tetragonal IrRh2Zn (I-4m2, tetragonal) by r2SCAN meta-GGA -> DOS near E_F (about ±0.2 eV) 0.656 states/eV per atom, Fermi-surface average of v_F 3.763 10⁵ m/s, Drude plasma energy ħω_p averaged over directions 4.709 eV, free-carrier plasma energy in the ab plane 5.231 eV, c-axis Drude plasma frequency 3.436 eV, orientationally averaged ρλ figure of merit 10.50 10⁻¹⁶ Ω m²